Calculated properties

## Al4HfZrN4 (space group P2/m)
LDA (VWN) results
remark: doubtful: it includes the strain energy of another functional's geometry
energy of mixing from Al2ZrN2 and Al2HfN2 in the R-3m structure: 0.664 meV/atom